DFT results

According to r2SCAN meta-GGA, Na2Zn(CO3)2 (space group R-3, no. 148) has a ΔEf of -1.74 eV per atom. According to PBEsol, at 300 K with vibrations, γ-TiAl (space group P4/mmm) has a vibrationally corrected PBEsol equilibrium volume at 300 K of 15.95 Å3/atom.